DFT results

When Cd2Si2P3As (C2) is calculated with LDA, the volume is 21.0 Å³ per atom.

When CaPdAl6 (P4/mmm) (-1.6% equibiaxial strain in (001)) is calculated with GGA-PBEsol, the lowest optical phonon at the zone centre (negative if imaginary) is 102.0 cm⁻¹.

In the lab, NaN3 (R-3m) shows a static permittivity of 6.4. When rhombohedral sodium azide is calculated with GGA-PBEsol, the static dielectric constant is 4.9.

When Mg3GeSe4 (I-42m) is calculated with rMS-RPBEl, the formation energy is -0.89 eV per atom.